Within r²SCAN+rVV10, (PH4)Cl·3HF [R3] is found to have a ΔH_f of -1.0 eV atom⁻¹.
Within phonons at Γ and the response to a field (r²SCAN), TeSe2 [P2/c] (temperature: 300, bands: hse06, carriers: holes, doping: 19) is found to have a static dielectric constant used in AMSET of 10.8 and an effective polar-mode energy E_po of 15 meV.
W4PCl11 [C2/m] was studied in r²SCAN+U+rVV10, where its min ω_opt(Γ) over both magnetic orders equals 10 cm-1 and its spin-phonon shift Δω_s-ph at q = 0 equals 76 cm-1.
LiY4N4 [I4/mmm] was studied in r2SCAN meta-GGA, where its modulus of rigidity equals 91 GPa and its E-modulus equals 217 GPa.
Within r2SCAN meta-GGA, the (30-31) surface of Cs2TiMo3O12 [P321] (remark: perhaps lowered by a distortion) is found to have a specific surface energy of 0.2 J/m^2.
Within r2SCAN meta-GGA, Ti4VN5 [I4/m] is found to have a density ρ of 5.51 g/cm^3, an E_coh of 6.55 eV atom⁻¹ and a total DOS at the Fermi energy of 0.267 per eV per atom.
Be2GeO4 [Pc] was studied in r2SCAN meta-GGA, where its energy relative to competing phases equals 60 meV/atom.
Nb2Mo3O14 [P21/m] was studied in r²SCAN+U, of the electrons alone, at long wavelengths, where its real part of the refractive index equals 2.228 and its Δn equals 0.268.